DFT results

formula, symmetry, case, theory, remark, result
gaseous Ni(CO)2(CNMe), -, name: dicarbonyl(methyl isocyanide)nickel, binary-encounter-Bethe (BEB) theory on Hartree-Fock orbitals with an ωB97M-V threshold, not checked against measurements; its ionization threshold is unsure; Hartree-Fock's electronic state may differ from DFT's, total electron impact ionisation cross-section at 50 eV 12.0 Å²; total electron impact ionisation cross-section at 70 eV 13.7 Å²; total electron impact ionisation cross-section at 100 eV 14.2 Å²; total electron impact ionisation cross-section at 200 eV 12.6 Å²; total electron impact ionisation cross-section at 500 eV 8.24 Å²; total electron impact ionisation cross-section at 1000 eV 5.25 Å²
bare Cu2O(111) surface, -, "reaction Cu* + CH3OH(g) → Cu vacancy holding 1 H + Cu(OCH3)(g) at a top Cu atom (originally bonded to 1 O), 1.24 nm^2 surface supercell", rev-vdW-DF2//r²SCAN+rVV10, r2SCAN+rVV10 missed its lab check on which materials etch; its electronic state is in doubt, ΔE_overall per atom removed 2.54 eV
alpha-quartz silicon(IV) oxide, "P3_221, No. 154", boron incorporated on the silicon sublattice, HSE06, a lower state may be missing; not checked against measurements, "PL FWHM (300 K, electron capture, initial charge 0) 0.98 eV"
product complex for the gas-phase abstraction reaction MoF5 + SiH3 → MoF4 + SiH3F, -, spin multiplicity 3, PBE0-D3(BJ)//ωB97X-D3(BJ), not checked against measurements, ΔH(298 K) relative to separated reactants -265.5 kJ mol⁻¹
O vacancy near the interface of the (001) face of monoclinic HfO2 on amorphous SiO2, -, "3.4 Å into monoclinic HfO2 from interface 1, site bonded to 3 Hf", r2SCAN, one site in one model; the same calculation in HSE06 missed its lab check, 0/-2 transition energy with respect to the valence-band top of monoclinic HfO2 4.51 eV
orthorhombic nickel monosilicide (NiSi), "Pnma, No. 62", "structure type MnP, b < a < c, shear plane (100), shear direction [010], all other σ_ij = 0", r2SCAN, -, energy increase ΔE relative to the unsheared crystal at 1.4% shear strain 1.0 meV per atom; energy increase ΔE relative to the unsheared crystal at 3.5% shear strain 6.3 meV per atom; energy increase ΔE relative to the unsheared crystal at 7% shear strain 25.0 meV per atom; energy increase ΔE relative to the unsheared crystal at 10.5% shear strain 55.1 meV per atom; energy increase ΔE relative to the unsheared crystal at 10.9% shear strain 59.4 meV per atom; energy increase ΔE relative to the unsheared crystal at 11.4% shear strain 68.5 meV per atom
CH2C adsorbed on Ru/Si-terminated CsCl-type RuSi(110), -, -, r²SCAN+rVV10//rev-vdW-DF2, the same calculation in rev-vdW-DF2 missed its lab check, reaction energy of formation from gaseous CH4 and gaseous H2 2.41 eV
gaseous PtOBr, -, name: bromooxoplatinum, ωB97X-D3(BJ), a ground state's spin is unsure, platinum–oxygen distance 1.718 angstrom; platinum–bromine distance 2.299 angstrom; angle subtended at Pt by Br and O 143 degrees
aqueous conversion of [SiO2(OH)2]²⁻ to [Si(C2O4)(OH)4]²⁻ by uptake of one neutral C2H2O4 molecule, -, "ligand, in any protonation state: oxalate", r²SCAN-D4/SMD//B3LYP-D4 with no outer waters, "not checked against measurements, and ωB97M-V/SMD's mean absolute error on binding constants is 8.1 log units", log K_eq at 25 °C 22.2
amorphous SiN:H network in which H makes up 20% of the atoms (Si44N62H26 cell), -, "reaction Si-H + HBr → Si-Br + H2 of one molecule with one Si-H bond, one representative 1.47 Å bond, attacked Si coordinated by 1 H and 3 N, leaving H by 1 Si", rev-vdW-DF2 on r²SCAN+rVV10 geometries, the same calculation in r2SCAN+rVV10 missed its lab check on reaction energies; the glass is a bond-switching model, "energy change on reaction (starting from the free gas and the empty glass, by-product lost to the gas phase, negative if energetically favoured) 0.24 eV"
substitutional defect Pt_Mo in an unsupported 2H-MoS2 sheet one monolayer thick, -, -, rev-vdW-DF2, such values missed their lab check, (0/-) level relative to the valence band maximum 1.20 eV; (0/-) level's depth below the conduction band minimum 0.53 eV; ε(0/-1) − E_vac -4.96 eV; (-/2-) level relative to the valence band maximum 2.26 eV; (-/2-) level's depth below the conduction band minimum -0.53 eV; ε(-1/-2) − E_vac -3.90 eV
amorphous HfO2 with 6.7 OH per nm², -, "methoxo(methyl)bis(methylcyclopentadienyl)hafnium adsorbed on a full inhibitor layer of aniline (bound by aniline + OH* → C6H6N* + H2O; 4.2 per nm²), 1.19 nm² cell", HSE06-D3(BJ)//r²SCAN+rVV10, not checked against measurements; one patch of a glass that a learned potential made, non-dissociative adsorption energy (negative if bound) -0.86 eV
thermal ALD of CoSi on the cobalt/silicon-terminated (100) face of CoSi with Co(acac)2 in the first half-cycle and SiH4 in the second, -, "doses: 10 Pa for 2 s then 100 Pa for 10 s, with 5 s purges, acac: acetylacetonate", a mean-field microkinetic model on r²SCAN+rVV10//rev-vdW-DF2 (worse than guessing on published processes), "this model missed its lab check; growth from the precursor alone may be false; the model has no sink for the precursor's carbon, so any that stays limits growth; the precursor may be bound too weakly, as this method favours another spin; the slab's lower magnetic state isn't used; no growth of CoSi, with solid SiO2 favoured; that may be false, as this functional puts deposition too far uphill", net Co loading per cycle at T = 100 °C 0.00 atoms/nm²; net Si loading per cycle at T = 100 °C 0.00 atoms/nm²; net Co loading per cycle at T = 200 °C 0.00 atoms/nm²; net Si loading per cycle at T = 200 °C 0.00 atoms/nm²; net Co loading per cycle at T = 300 °C 0.00 atoms/nm²; net Si loading per cycle at T = 300 °C 0.00 atoms/nm²
a-InGaZnO (In:Ga:Zn = 2:3:1), -, "O atom (neighbours Zn at 1.97 Å (which has 4 O), In at 2.10 Å (5 O), In at 2.29 Å (7 O), In at 2.34 Å (6 O); 2.83 Å from the defect) at interstitial H (charge -1; as H on metal; nearest metals Ga at 1.6 Å, In at 2.2 Å, Ga at 3.0 Å, Zn at 3.0 Å and Ga at 3.3 Å)", LAK ΔSCF on r²SCAN geometries, "not checked against measurements; a learned potential made the glass; usually not the lowest form at this charge; includes a lasting rearrangement of the glass; without the cell's charged background, about 0.2 eV higher per unit of positive charge", O 1s core-level shift (CLS) from the mean O binding energy in the pristine film -1.26 eV
gas-phase dissociative ionization e⁻ + InMe(CF3) → In(CF3) + CH3⁺ + 2 e⁻, -, -, PBE0-D3(BJ)//ωB97X-D3(BJ), not checked against measurements, thermochemical threshold E_th(0 K) 10.98 eV
an isolated pair of neutral Cd and Lu atoms, -, "lowest electronic state found, head-on collision, by centre-of-mass energy", scalar-relativistic MP2, not checked against measurements, distance of closest approach r_0 at E = 1 eV 2.379 angstrom; distance of closest approach r_0 at E = 3 eV 2.133 angstrom; distance of closest approach r_0 at E = 10 eV 1.802 angstrom; distance of closest approach r_0 at E = 30 eV 1.503 angstrom; distance of closest approach r_0 at E = 100 eV 1.204 angstrom
first transition state (TS1) for OH⁻ attack on GeCl3-OGeH3 (a cluster representing GeO2) leading to Ge–O bond rupture in water, -, "3 further explicit waters, etchant at 1 mol/L, associative path; at this point: Ge-O forms and H transfer", ωB97M-V/SMD//B3LYP-D4, -, Ge-O WBO (bond to leaving group) 0.84; intrinsic atomic orbital partial charge on the central germanium atom 1.25 e; IAO partial charge of the leaving oxygen atom -0.90 e; Wiberg bond order (WBO) of the forming germanium–oxygen bond 0.04
amorphous Ga-Zn oxide (Ga:Zn = 5:1), -, "O atom (neighbours Ga at 1.87 Å (which has 3 O), Ga at 2.05 Å (5 O), Zn at 2.11 Å (4 O), Ga at 2.16 Å (5 O); 2.61 Å from the defect) at an O vacancy (charge +1; the missing O was bonded to 2 Ga and 1 Zn; nearest metals Ga at 1.5 Å, Zn at 2.3 Å, Ga at 2.4 Å, Ga at 3.0 Å and Zn at 3.5 Å)", LAK on r²SCAN geometries, a learned potential made the glass; this form is never the stable one in HSE06, s-orbital spin population in the atom's PAW sphere 0.005 electrons; l = 1 projected spin population in the atom's PAW augmentation sphere 0.062 electrons
amorphous InGaZnO4 with 6.9 OH per nm², -, "reaction O-Si(SiCl3)Cl2* + H2O → O-Si(SiCl3)Cl(OH)* + HCl (co-reactant's ligand exchange; following O-H* + Si2Cl6 → O-Si(SiCl3)Cl2* + HCl; the grafted Si is bonded to one O of the surface; SiCl3 = trichlorosilyl), 1.16 nm² cell", transition-state theory on ωB97M-V//r²SCAN+rVV10, r2SCAN+rVV10 missed its lab check on barriers; one patch of a glass that a learned potential made, log10 of the rate coefficient in s⁻¹ for the barrier crossing out of an intermediate at 300 °C 5.9; log10 of the rate coefficient in s⁻¹ for the barrier crossing out of an intermediate at 400 °C 7.0
acid hydrolysis of the Si–Br bond in Si(SiH3)3–Br (a cluster model of halogen-etched silicon) by H3O⁺ in aqueous solution, -, "3 extra explicit H2O, [etchant] = 1 M, associative pathway", LC-ωPBE-D3(BJ)/SMD//B3LYP-D4, "this method missed its lab check; rough, as its top isn't a saddle; probably too high, as the hydronium must stay beside the bond", Gibbs free energy barrier at 25 °C (largest rise from the reactants or any preceding minimum) 92.4 kJ mol⁻¹; log10 of the Eyring rate constant per bond (s⁻¹) at 25 °C and 1 M etchant -3.4
amorphous In-Ga-Zn oxide (In:Ga:Zn = 5:1:3), -, "O atom (bonded to 1 In, 2 Ga and 1 Zn; 2.89 Å from the defect) at an O vacancy (charge 0; the missing O was bonded to 1 Ga and 2 Zn; nearest metals Ga at 1.6 Å, Zn at 1.7 Å, Zn at 1.8 Å, In at 3.0 Å and Ga at 3.4 Å)", r2SCAN, not checked against measurements; a learned potential made the glass; with the core hole its sign may differ, "O 1s binding energy shift in the initial-state approximation, relative to the O mean in the pristine film 0.93 eV; initial-state O 1s core-level binding energy shift relative to the same atom in the defect-free structure -0.15 eV"
the reaction HN(CH3)2* → CH3NHCH2* + H* on Ir(111), -, -, r²SCAN+rVV10//rev-vdW-DF2, the same calculation in rev-vdW-DF2 missed its lab check, transition-state energy relative to the adsorbed reactant 0.73 eV; E_TS − E(gas-phase reactant) -1.08 eV
amorphous Si3N4 with 4.3 NH2 and 4.3 NH per nm², -, "MoCl5 adsorbed on a full inhibitor layer of pivalic acid (bound by tBuCOOH + NH2* → C5H9O2* + NH3; 3.4 per nm²), 1.16 nm² cell", rev-vdW-DF2//r²SCAN+rVV10, not checked against measurements; one patch of a glass that a learned potential made; the slab has a lower form, non-dissociative adsorption energy (negative if bound) -0.49 eV
gaseous Ag(PH3), -, name: (phosphine)silver, binary-encounter-Bethe (BEB) theory on Hartree-Fock orbitals with an ωB97M-V threshold, not checked against measurements; Hartree-Fock's electronic state may differ from DFT's, peak value of the total electron ionisation cross-section Q_ion 10.1 Å²; electron energy at the ionization cross section maximum 64 eV